DFT results

When MnTa2S2Se4 (#156) (alternating spin-up and spin-down (10-10) planes) is calculated with r2SCAN+rVV10, the net spin moment is 0.00 μB/atom.
We ran DFT (r2SCAN) on CoTaTi2 (#40) (with the lattice vectors of Ti2TaIr) and found that its DOS near EF (about ±0.2 eV) is 1.163 states/eV per atom.